DFT results

HSE run on monoclinic Pt5Cd (space group C2/m) finished: electronic DOS in a window of about ±0.2 eV centered on the Fermi energy = 0.702 states/eV per atom
SevenNet-0 (machine-learned potential) run on monoclinic MnRh2 (space group C2/m) (remark: not the ground state) finished: compression modulus = 174 GPa